{"formula": "Al 4-mer on clean Si(100) reconstructed p(2×2) with buckled dimers", "case": "lowest form found, unreacted with the surface", "xc": "HSE06+D3(BJ)//r2SCAN+rVV10", "remark": "the same calculation in r2SCAN+rVV10 missed its lab check", "energy gain per atom on clustering of isolated adatoms (positive if clustering is favorable) [eV]": 0.55, "energy to split into supported clusters of 2 and 2 atoms [eV]": -0.46}